Simulation summary

Task: estimate the MACE-MPA-0 (machine-learned potential) result for tetragonal Sr2TiNbO6 (I4/m, no. 87) ((001) plane strained biaxially by -3%).
Answer: volume 12.4 Å³ per atom